formula & case & theory & remark & hafnium 4f7/2 ionisation energy referred to the adsorbate-free surface's vacuum level after calibration against a single measured line [eV] \\
\hline
monoclinic HfO$_2$(001) after amination, with bridge-bonded NH$_2$ at 3.8 nm⁻² and bridge-bonded OH at 3.8 nm⁻² & surface Hf atom (bonded to 5 O and N, and to Cl of the adsorbate; 1.2 Å below the adsorbate-free surface's top heavy atom) beside reacted SiMe3Cl (split into C3H9Si (on N) and Cl (on Hf)), adsorption density 0.95 nm⁻² & r2SCAN ΔSCF on r2SCAN+rVV10 geometries & its lab check passed, but had no case like this; the surface is metastable, as it has a lower form; its calibration, in a metal, may not carry over; other products may be lower; less sure for a transition metal in a compound & 20.57 \\
α-cristobalite SiO2(101) with 4.9 single silanols per nm² & Hf atom (in C3H11HfO3Si; bonded to 3 O, and to 2 O of the surface) of the adsorbed product of the step Hf-O-H* + SiMe3(NMe2) → Hf-O-SiMe3* + HNMe2 (earlier: HfCl4 binds at O-H and loses Cl as HCl, then H2O replaces the grafted group's Cl with OH, releasing HCl (three times)), coverage 0.61 per nm² & PBEsol ΔSCF on r2SCAN+rVV10 geometries & its lab check passed, but had no case like this; its calibration, in a metal, may not carry over; the product may have lower forms; less sure for a transition metal in a compound & 22.24 \\